Computed values

Q: What does r2SCAN give for the (103) surface of HoRh2Si2 (space group I4/mmm) (ending in Rh over Si)?
A: The surface energy σ is 1.76 J/m^2.

Task: estimate the r2SCAN result for the (101) surface of CrPd5As (space group P4/mmm) (ending in half a plane of Pd over Pd and Pd).
Answer: azimuthally averaged tensile surface stress 1.1 N/m

Q: What does r²SCAN+rVV10 with HSE06 band edges give for the Na_Ba defect in B1 barium telluride (remark: further charges may be stable)?
A: The unpaired electron count at charge 0 is 1 and the unpaired electron count at charge -1 is 0.00.

Task: estimate the r2SCAN result for the (N_O–Ca_Al) defect complex in sapphire (aluminum oxide).
Answer: metastable charge-state transition level (+1/0) referenced to the VBM 0.74 eV

Task: estimate the HSE06 result for the (001) trirutile iron tellurate surface (terminated by FeO2 over TeO2, from the bulk band edges).
Answer: electron affinity 3.83 eV

Q: What does HSE06 give for the (100) triclinic C12H8Cl2CoN4S2 surface (space group P-1) (terminated by H over Cl, half a plane of C, H, C, CS (out of C2HS), 2 C, N, half a plane of H and CHN, from the bulk band edges)?
A: The E_vac − E_VBM is 5.63 eV.

Task: estimate the HSE06 result for the (Va_Ge–B_Si) defect complex in zinc-blende Si0.5Ge0.5 (modeled as an ordered alloy) (remark: B_Si–v_Ge(+1) can rearrange into a lower defect; B_Si–v_Ge(0) can rearrange into a lower defect; at or just beyond a band edge in HSE06).
Answer: charge-state transition level (+1/0) referenced to the VBM 0.01 eV and charge-state transition level (+1/0) under the CBM 1.09 eV

Q: What does r²SCAN with HSE06 band edges give for the Cu_Y defect in monoclinic YCuTeS (space group P2_1/c) (Δμ at the growth limit of lowest defect ΔHf) (remark: further charges may be stable)?
A: The energy of defect formation with the Fermi level at the gap centre is 1.34 eV.

Q: What does r2SCAN give for the (110) orthorhombic Mg2TaN3 surface (space group Cmc2_1) (terminated by MgN over MgTaN)?
A: The computed surface band gap is 1.72 eV.

Task: estimate the r2SCAN result for the (110) surface of Hg2P3Cl (space group C2/c) (ending in P over Hg, from the bulk band edges).
Answer: electron affinity 4.28 eV

Task: estimate the r2SCAN result for the (11-1) monoclinic lithium orthotantalate surface (space group P2/c) (terminated by Li2O over LiO, 2 O, LiTa, 2 O, Ta and LiO, from the bulk band edges).
Answer: electron affinity 1.42 eV

Task: estimate the r²SCAN+rVV10 with HSE06 band edges result for the Te_Sb defect in rhombohedral ScSbSe3 (space group R3m) (remark: further charges may be stable).
Answer: charge-state transition level (+1/−3) referenced to the VBM 0.33 eV and charge-state transition level (+1/−3) under the CBM 0.91 eV

Task: estimate the r²SCAN+rVV10 result for monoclinic ordered Sn0.5Ge0.5Te (space group Pm).
Answer: formation energy from the elements -0.14 eV atom⁻¹

Task: estimate the r²SCAN+rVV10 result for a substitutionally disordered alloy of Sc0.5Ti0.5Te (space group P6_3/mmc).
Answer: formation energy from the elements -1.08 eV atom⁻¹

Task: estimate the r²SCAN+U result for the (010) monoclinic AgNiF5 surface (space group C2/c) (terminated by half a plane of F over 3 F).
Answer: outward shift δz of outer F atoms with respect to mid-slab 0.02 Å

Task: estimate the r²SCAN+rVV10 result for monoclinic ordered Zr0.5Ti0.5S3 (space group Pm).
Answer: shortest interlayer contact 3.62 Å

Q: What does r²SCAN+rVV10 give for a substitutionally disordered alloy of Ta0.75W0.25Se2 (space group P6_3/mmc)?
A: The alloy mixing energy E_mix is 8.4 meV atom⁻¹, the interaction parameter of mixing Ω_mix is 0.134 eV per shared site, the calculated density is 8.58 g/cm^3 and the deviation from Vegard's law, (V − V_Vegard)/V_Vegard is -0.5 %.

Q: What does HSE06 give for the (10-11) hexagonal SrAgP surface (space group P6_3/mmc) (terminated by half a plane of Sr over Ag, from the bulk band edges)?
A: The electron affinity is 1.52 eV.

Q: What does r2SCAN give for the (11-26) rhombohedral lithium hexafluorotantalate surface (space group R-3) (terminated by F over 2 F, from the bulk band edges)?
A: The electron affinity is 3.84 eV.

Task: estimate the r2SCAN result for the (100) surface of La3Ni4Al2 (space group C2/m) (ending in half a plane of La over Ni).
Answer: work function 2.48 eV

Q: What does r²SCAN with HSE06 band edges give for the F_S defect in monoclinic BiCdS2Br (space group C2/m) (Wyck. 4i, x/a = 0.36, y/b = 0, z/c = 0.95)?
A: The charge-state transition level (+1/0) referenced to the VBM is 2.20 eV, the charge-state transition level (+1/0) under the CBM is 0.38 eV, the charge-state transition level (0/−1) referenced to the VBM is 2.21 eV and the charge-state transition level (0/−1) under the CBM is 0.37 eV.

Q: What does HSE06 give for a vacancy of In next to interstitial F in bixbyite In2O3 (space group Ia-3) (remark: v_In–F_i(-2) can rearrange into a lower defect; the host may rearrange around v_In–F_i(-2); v_In–F_i can rearrange into a lower defect; F_i can rearrange into a lower defect)?
A: The pair binding energy for Fermi energy at the conduction band edge (> 0 is attractive) is -0.62 eV.

Q: What does PBE0 give for the (C_O–C_O) defect complex in monoclinic hafnia (space group P2_1/c) (remark: C_O–C_O(+4) has rearranged away from the named sites; a level of C_O–C_O may be missing)?
A: The pair binding energy for C_O[+1] + C_O[+3] ⇌ (C_O-C_O)[+4] (> 0 is attractive) is 4.27 eV.

Task: estimate the r²SCAN with HSE06 band edges result for the Cu_Hg defect in tetragonal CuHg2BS4 (space group I-4) (Wyckoff site 2b, x = 0, y = 0, z = 0.5, growth conditions minimizing the defect formation energy) (remark: further charges may be stable).
Answer: energy of defect formation with the Fermi level at the gap centre 0.14 eV